Computed values

amorphous InGaZnO4, O atom (neighbours Zn at 1.88 Å (which has 3 O), Zn at 1.98 Å (4 O), Zn at 2.05 Å (4 O), Zn at 2.12 Å (4 O); 2.34 Å from the defect) at an O vacancy (charge +2; the missing O was bonded to 2 In and 2 Zn; nearest metals Zn at 2.2 Å, In at 2.3 Å, In at 2.4 Å, Zn at 2.5 Å and Zn at 3.4 Å), 1 eV broadening, energy scale calibrated to ZnO's measured peak by LAK with a full core hole on r2SCAN geometries (remark: not checked against measurements; a learned potential made the glass) -> peak cross-section of the O K-edge absorption (1st of 3 peaks) 1.11 Mb, peak cross-section of the O K-edge absorption (2nd of 3 peaks) 0.75 Mb, peak cross-section of the O K-edge absorption (3rd of 3 peaks) 0.47 Mb
amorphous 2:1:1 indium-gallium-zinc oxide, O atom (neighbours Ga at 1.89 Å (which has 4 O), In at 2.07 Å (4 O), In at 2.30 Å (6 O); 2.07 Å from the defect) at an O vacancy (charge +2; the missing O was bonded to 4 In; nearest metals In at 2.1 Å, In at 2.2 Å, In at 2.6 Å, In at 2.9 Å and In at 3.5 Å), 1 eV broadening applied, energy calibrant: measured ZnO peak by r2SCAN with a full core hole (remark: not checked against measurements; a learned potential made the glass) -> peak cross-section of the O K-edge absorption (1st of 3 peaks) 1.09 Mb, peak cross-section of the O K-edge absorption (2nd of 3 peaks) 0.67 Mb, peak cross-section of the O K-edge absorption (3rd of 3 peaks) 0.68 Mb
am-In<sub>2</sub>O<sub>3</sub>, O atom (neighbours In at 2.16 Å (which has 5 O), In at 2.16 Å (5 O), In at 2.17 Å (5 O), In at 2.24 Å (7 O)), sample from quench run 1, no defects, structurally rearranged to lower energy, line broadening of 1 eV, absolute energy scale set by the measured peak of ZnO by r2SCAN with a full core hole (remark: not checked against measurements; a learned potential made the glass) -> peak cross-section of the O K-edge absorption (1st of 3 peaks) 1.25 Mb, peak cross-section of the O K-edge absorption (2nd of 3 peaks) 0.72 Mb, peak cross-section of the O K-edge absorption (3rd of 3 peaks) 0.37 Mb
amorphous In-Ga-Zn oxide (In:Ga:Zn = 1:3:2), O atom (neighbours Ga at 1.85 Å (which has 4 O), Zn at 2.10 Å (4 O), In at 2.11 Å (5 O)), defect-free, quenched sample 2, 1 eV broadening, energy scale calibrated to ZnO's measured peak by LAK with a full core hole on r2SCAN geometries (remark: not checked against measurements; a learned potential made the glass) -> peak cross-section of the O K-edge absorption (1st of 2 peaks) 1.10 Mb, peak cross-section of the O K-edge absorption (2nd of 2 peaks) 0.41 Mb
amorphous 3:1:1 indium-gallium-zinc oxide, O atom (neighbours In at 2.14 Å (which has 6 O), In at 2.18 Å (5 O), In at 2.18 Å (6 O), In at 2.21 Å (5 O)), pristine, quenched model 1, 1 eV broadening, energies calibrated against the measured ZnO peak by LAK with a full core hole on r2SCAN geometries (remark: not checked against measurements; a learned potential made the glass) -> peak cross-section of the O K-edge absorption (1st of 3 peaks) 1.01 Mb, peak cross-section of the O K-edge absorption (2nd of 3 peaks) 0.70 Mb, peak cross-section of the O K-edge absorption (3rd of 3 peaks) 0.36 Mb
amorphous 10:1:1 indium-gallium-zinc oxide, O atom (neighbours Zn at 2.02 Å (which has 5 O), In at 2.12 Å (5 O), In at 2.19 Å (6 O), In at 2.23 Å (6 O); 2.54 Å from the defect) at an O vacancy (charge 0; the missing O was bonded to 4 In; nearest metals In at 1.7 Å, In at 2.3 Å, In at 2.6 Å, In at 2.7 Å and Ga at 3.4 Å), 1 eV broadening applied, energy calibrant: measured ZnO peak by r2SCAN with a full core hole (remark: not checked against measurements; a learned potential made the glass; it may ionize in a larger cell) -> peak cross-section of the O K-edge absorption (1st of 4 peaks) 0.68 Mb, peak cross-section of the O K-edge absorption (2nd of 4 peaks) 0.94 Mb, peak cross-section of the O K-edge absorption (3rd of 4 peaks) 0.66 Mb, peak cross-section of the O K-edge absorption (4th of 4 peaks) 0.38 Mb
amorphous In-Ga-Zn oxide (In:Ga:Zn = 4:1:1), O atom (of a hydroxyl; neighbours In at 2.17 Å (which has 5 O), In at 2.24 Å (6 O), In at 2.33 Å (6 O); H at 0.977 Å; 0.98 Å from the defect) at interstitial H (charge +1; as a hydroxyl; nearest metals In at 2.5 Å, In at 2.6 Å, In at 2.8 Å, Ga at 3.1 Å and In at 3.1 Å), 1 eV broadening, energy scale calibrated to ZnO's measured peak by r2SCAN with half a core hole (remark: not checked against measurements; a learned potential made the glass) -> peak cross-section of the O K-edge absorption (1st of 2 peaks) 0.86 Mb, peak cross-section of the O K-edge absorption (2nd of 2 peaks) 1.35 Mb
amorphous 5:1:3 indium-gallium-zinc oxide, O atom (neighbours In at 2.09 Å (which has 5 O), In at 2.11 Å (5 O), In at 2.15 Å (5 O); 1.93 Å from the defect) at an O vacancy (charge +2; the missing O was bonded to 4 In; nearest metals In at 2.1 Å, In at 2.4 Å, In at 2.5 Å, In at 2.6 Å and Zn at 3.7 Å), 1 eV broadening applied, energy calibrant: measured ZnO peak by LAK with a full core hole on r2SCAN geometries (remark: not checked against measurements; a learned potential made the glass) -> peak cross-section of the O K-edge absorption (1st of 3 peaks) 0.91 Mb, peak cross-section of the O K-edge absorption (2nd of 3 peaks) 0.67 Mb, peak cross-section of the O K-edge absorption (3rd of 3 peaks) 0.50 Mb
amorphous 4:2:3 indium-gallium-zinc oxide, O atom (neighbours Zn at 1.93 Å (which has 4 O), Zn at 2.02 Å (4 O), In at 2.06 Å (5 O)), pristine, quenched model 1, 1 eV broadening, energies calibrated against the measured ZnO peak by r2SCAN with a full core hole (remark: not checked against measurements; a learned potential made the glass) -> peak cross-section of the O K-edge absorption (1st of 3 peaks) 1.00 Mb, peak cross-section of the O K-edge absorption (2nd of 3 peaks) 0.57 Mb, peak cross-section of the O K-edge absorption (3rd of 3 peaks) 0.42 Mb
amorphous indium-zinc oxide (1:1 In:Zn), O atom (neighbours In at 2.06 Å (which has 5 O), In at 2.14 Å (5 O), In at 2.19 Å (6 O); 3.16 Å from the defect) at an O vacancy (charge 0; the missing O was bonded to 3 In and 1 Zn; nearest metals In at 2.0 Å, In at 2.4 Å, Zn at 2.6 Å, In at 2.8 Å and Zn at 3.4 Å), 1 eV broadening applied, energy calibrant: measured ZnO peak by LAK with a full core hole on r2SCAN geometries (remark: not checked against measurements; a learned potential made the glass) -> peak cross-section of the O K-edge absorption (1st of 3 peaks) 0.92 Mb, peak cross-section of the O K-edge absorption (2nd of 3 peaks) 0.75 Mb, peak cross-section of the O K-edge absorption (3rd of 3 peaks) 0.39 Mb
amorphous 1:1:2 indium-gallium-zinc oxide, O atom (neighbours Zn at 1.94 Å (which has 4 O), Zn at 2.02 Å (4 O), Zn at 2.05 Å (4 O), In at 2.14 Å (6 O)), pristine, quenched model 4, 1 eV broadening, energies calibrated against the measured ZnO peak by LAK with a full core hole on r2SCAN geometries (remark: not checked against measurements; a learned potential made the glass) -> peak cross-section of the O K-edge absorption (1st of 3 peaks) 1.33 Mb, peak cross-section of the O K-edge absorption (2nd of 3 peaks) 0.65 Mb, peak cross-section of the O K-edge absorption (3rd of 3 peaks) 0.58 Mb
amorphous 3:1:2 indium-gallium-zinc oxide, O atom (neighbours Ga at 1.91 Å (which has 4 O), Zn at 2.00 Å (4 O), Zn at 2.07 Å (4 O), In at 2.27 Å (5 O)), sample from quench run 3, no defects, structurally rearranged to lower energy, line broadening of 1 eV, absolute energy scale set by the measured peak of ZnO by r2SCAN with half a core hole (remark: not checked against measurements; a learned potential made the glass) -> peak cross-section of the O K-edge absorption (1st of 2 peaks) 1.12 Mb, peak cross-section of the O K-edge absorption (2nd of 2 peaks) 1.29 Mb